Task: estimate the PBE+D3(BJ) result for cinnabar-type HgSe (P3_221, No. 154) (on the lattice of HgS) (remark: doubtful).
Answer: mh* (harmonic average over directions) 0.587 m0
In experiments on unstrained HgSe (zinc blende, F-43m), the hole mass is 0.78 m_e.

Task: estimate the PET-OMat-S (machine-learned potential) result for tetragonal TiCoNiAl (P4mm, No. 99).
Answer: bulk modulus K 155 GPa